DFT results

| formula | system | method | remark | mean initial-state O 1s core-level shift (CLS) in binding energy vs. the same atoms without the defect [eV] |
|---|---|---|---|---|
| amorphous InGaZnO4 of low density (5.24 g/cm³) | 15 non-hydroxyl O atoms (those within 4 Å of the defect) at an O vacancy holding two H (charge +2; as one H on metal and a hydroxyl; the missing O was bonded to 2 Ga and 1 Zn; nearest metals Ga at 1.8 Å, Zn at 2.0 Å, Ga at 2.7 Å, Zn at 3.1 Å and Zn at 3.6 Å) | r²SCAN | not checked against measurements; a learned potential made the glass; without the cell's charged background, about 0.2 eV higher per unit of positive charge | 0.21 |